Compound; System; Theory; Remark; Result
bare Al(111); ordered monolayer of the thiol C6H6S (R-SH → RS* + ½ H2, R = phenyl), 4.84 molecules per nm², 2 per cell; BEEF-vdW on rev-vdW-DF2 geometries; "not checked against measurements; a thicker slab binds a little more weakly"; reaction energy per molecule (from the uncoated surface and the gas, negative if favourable) -0.95 eV
clean Rh(111); ordered monolayer of the phosphonic acid C10H6F17O3P (R-PO(OH)2 → RPO3* + H2, R = 1H,1H,2H,2H-perfluorodecyl), 2.3 × 10¹⁴ molecules/cm², 1 per cell; rev-vdW-DF2; not checked against measurements; "reaction energy per molecule (from the uncoated surface and the gas, negative if favourable) -1.38 eV; reaction energy per area (from the uncoated surface and the gas, negative if favourable) -3.2 eV/nm²; work function of the uncoated surface 5.46 eV"
clean Ta(110); ordered monolayer of the phosphonic acid C11H25O3P (R-PO(OH)2 → RPO3H* + ½ H2, R = undecyl), 4.35 × 10¹⁴ molecules/cm², 1 per cell; rev-vdW-DF2; not checked against measurements; "reaction energy per molecule (from the uncoated surface and the gas, negative if favourable) -3.89 eV; reaction energy per area (from the uncoated surface and the gas, negative if favourable) -16.9 eV/nm²; work function of the uncoated surface 4.98 eV"
adsorbate-free AlN(10-10); ordered monolayer of the sulfonic acid C10H5F17O3S (R-SO3H → RSO3* + H*, R = 1H,1H,2H,2H-perfluorodecyl, H* on a surface anion), 2.59 × 10¹⁴ molecules/cm², 2 per cell; optB88-vdW on rev-vdW-DF2 geometries; not checked against measurements; reaction energy per molecule (from the uncoated surface and the gas, negative if favourable) -6.17 eV